Simulation summary

Ga2CuV (P4/mmm), Ag_Cu center, 1 in 8
functional: optB86b-vdW
remark: doubtful: it includes the strain energy of another functional's geometry
substitutional energy: 0.70 eV

BaGdO3 (R-3c), (10-10) surface, 5.3 Å film
functional: DFT-r2SCAN
net magnetic moment μ: 1.20 Bohr magnetons per atom